Simulation summary

1. Al₄LaLuO₁₂Sc₂ (C2/m): r²SCAN harmonic mean of the directional hole effective masses 1.544 m_0